Q: What does r²SCAN give for YbYV2O8 (I-4m2)?
A: The avg. Bader vol. (Yb) is 11.9 Å3, the avg. Bader vol. (Y) is 11.9 Å3, the avg. Bader vol. (V) is 7.4 Å3 and the avg. Bader vol. (O) is 14.8 Å3.